Task: estimate the LAK with a full core hole on r2SCAN geometries result for an O atom (neighbours In at 2.03 Å (which has 6 O), In at 2.04 Å (5 O), In at 2.19 Å (5 O)) in amorphous InGaZnO4 of low density (5.53 g/cm³) (defect-free, quenched sample 4, 1 eV broadening, energy scale calibrated to ZnO's measured peak) (remark: not checked against measurements; a learned potential made the glass).
Answer: maximum cross-section σ_max of the 1st of 5 O K-edge absorption peaks 0.63 Mb, O K-edge XANES peak height (absolute cross section, 2nd of 5 peaks) 0.62 Mb, photoabsorption cross-section σ at the 3rd of 5 O K-edge peaks 0.71 Mb, cross section at the 4th of 5 maxima in the O K-edge XANES 0.73 Mb and cross section at the 5th of 5 maxima in the O K-edge XANES 0.29 Mb